Simulation summary

Na15Pb4 (space group I-43d) | DFT (r2SCAN) | reflectance at 450 nm 47 % | reflectance at 550 nm 55 % | reflectance at 633 nm 55 % | reflectance at 650 nm 55 %
PtAuTe4 (space group C2/m, no. 12) | r2SCAN+rVV10 | reflectance at 450 nm 66 % | reflectance at 550 nm 74 % | reflectance at 633 nm 76 % | reflectance at 650 nm 76 %
MgZrP2 (space group R-3m, no. 166) | DFT (r2SCAN) | reflectance at 450 nm 28 % | reflectance at 550 nm 40 % | reflectance at 633 nm 53 % | reflectance at 650 nm 54 %
MnNi6Sn (space group P-6m2, no. 187) | DFT (r2SCAN) | reflectance at 450 nm 54 % | reflectance at 550 nm 60 % | reflectance at 633 nm 67 % | reflectance at 650 nm 66 %